Calculated properties

r²SCAN+rVV10 + transition-state theory with a kT/h prefactor run on a Si dangling bond (backed by two C and one N) near the interface of nitrided SiO2 on 4H-SiC(11-20), 0.6 Å into the 4H-SiC from interface 1, total charge 0, reaction: Si-H + H′2 → Si-H′ + HH′ (remark: one path at one site in one model; an end point may not be fully relaxed; the same calculation in HSE06 missed its lab check) finished: log10 of the zero-point-corrected forward rate per second (at 125 °C) = -12.8, log10 of the zero-point-corrected forward rate per second (at 400 °C) = -2.0, log10 of the zero-point-corrected reverse rate per second (at 125 °C) = -8.5, log10 of the zero-point-corrected reverse rate per second (at 400 °C) = 0.5